Simulation summary

Calculations on Li3Cu4Al2 in P-3m1 with r2SCAN yield a cell volume per atom of 12.7 Å^3/atom.
Calculations on V5Ge3C in No. 193 with r2SCAN yield a cell volume per atom of 12.7 Å^3/atom.
With r2SCAN, we obtain for RbBaMn4As4 in No. 123 a cell volume per atom of 24.0 Å^3/atom.
With r2SCAN, we obtain for TbNiGa in No. 62 a cell volume per atom of 17.8 Å^3/atom.